DFT results

| Compound | Space group | Method | Remark | Magnetic moment [μB per atom] |
|---|---|---|---|---|
| Pb2Cd2TbNa3 | Fmm2, no. 42 | r2SCAN meta-GGA | 4f moments left out | 0.0 |